{"formula": "2H-aluminum phosphide", "case": "-2% strain applied along the [1-100] axis", "xc": "PET-OMAD-S (machine-learned potential)", "lowest optical phonon frequency at Γ (imaginary shown as negative) [cm⁻¹]": 95.00}
{"formula": "delafossite CuO2Rh", "sg": "R-3m", "case": "(0001) biaxial strain, ε = -1.5%", "xc": "DFT (PBEsol)", "lowest optical phonon frequency at Γ (imaginary shown as negative) [cm⁻¹]": 136.4}
{"formula": "orthorhombic AgH8InRb4", "sg": "Cmmm", "xc": "PET-OMAD-S (machine-learned potential)", "lowest optical phonon frequency at Γ (imaginary shown as negative) [cm⁻¹]": -454.9}
{"formula": "trigonal CdSeTeZn", "sg": "P3m1", "case": "(0001) biaxial strain, ε = -0.5%", "xc": "DFT (PBEsol)", "lowest optical phonon frequency at Γ (imaginary shown as negative) [cm⁻¹]": 34.30}